Calculated properties

Calculations on In on Al's site in wurtzite AlN [P63mc] (neutral, 1e20 defects/cm³, averaged over directions) with r2SCAN + T-matrix and Boltzmann transport (remark: this method missed its lab check) yield a lattice thermal conductivity (LTC) at T = 200 K of 190 W/(m K), a lattice thermal conductivity (LTC) at T = 400 K of 111 W/(m K) and a lattice thermal conductivity (LTC) at T = 600 K of 79.1 W/(m K).